Computed values

compound, case, theory, remark, intensity-weighted band centre (harmonic) [1/cm]
α-cristobalite SiO2(101) with 4.9 single silanols per nm², "band of the rock of CH2 bonded to C and N (mixed with the rock of CH3 bonded to C; the highest in wavenumber of 3 such; 2 modes per cell) at the reacting site after the step O-H* + Hf(NEt2)4 → O-Hf(NEt2)3* + HNEt2, 1.6 nm² cell", rev-vdW-DF2, such values missed their lab check in r2SCAN+rVV10; the product may have lower forms, 1167